Simulation summary

time-dependent r²SCAN gives NbMo [Pm-3m] a main peak of electron energy loss by TDDFT of 23.5 eV.